Calculated properties

[DFT (LDA)] TiCd2 (P6/mmm): net magnetic moment μ = 0.00 μB per atom
[DFT-HSE06] tetragonal ZrMo2NbN4 (P4/mmm, no. 123): density of electronic states g(E) within roughly 0.2 eV on either side of the Fermi level = 0.482 states/eV per atom
[Hartree-Fock] tetragonal YCuOS (P4/nmm, no. 129), at 5 GPa (remark: without LO-TO splitting): maximum zone-center phonon frequency (no LO-TO splitting) = 584 1/cm
[DFT-HSE06] Pt5Ga (Cmmm): density of electronic states g(E) within roughly 0.2 eV on either side of the Fermi level = 0.593 states/eV per atom, Hill shear modulus = 63.01 GPa, VRH-averaged elastic modulus E = 174.5 GPa, Poisson's ratio (Voigt–Reuss–Hill average) = 0.385, aggregate compressional wave velocity VP = 4.166 km s⁻¹, S-wave velocity of the polycrystalline material = 1.805 km s⁻¹